RPBE//r2SCAN+rVV10 predicts that the removal of one surface atom as SiF2(g) on H-passivated Si(111) (one H per top Si atom) in which 7.8 H/nm² have been swapped for F (1.15 nm² cell) (remark: not checked against measurements; an upper bound) has a lowest removal energy found among the sites, with any ligands supplied by the surface of 3.92 eV.

rev-vdW-DF2//r2SCAN+rVV10 gives the removal of one surface atom as Al(g) on bare Al(100) surface (1.27 nm² cell) (remark: not checked against measurements; an upper bound) a lowest removal energy found among the sites, with any ligands supplied by the surface of 3.69 eV.

RPBE//r2SCAN+rVV10 gives the removal of one surface atom as SiCl(g) on Si0.5Ge0.5(100)-(2×1), with one Cl on each dimer atom, after adsorbing 19.6 O per nm² (1.23 nm² cell) (remark: not checked against measurements; a rebuilt layer, which a real surface needn't reach; an upper bound; one random arrangement of the alloy) a lowest removal energy found among the sites, with any ligands supplied by the surface of 11.28 eV.

HSE06//r2SCAN+rVV10 gives the removal of one surface atom as HfF4(g) on HF-dosed hydroxylated m-HfO₂(001), 7.6 bridging OH/nm² before dosing and 5.7 HF/nm² adsorbed (1.05 nm² cell) (remark: not checked against measurements; a rebuilt layer, which a real surface needn't reach; an upper bound) a lowest removal energy found among the sites, with any ligands supplied by the surface of 5.76 eV.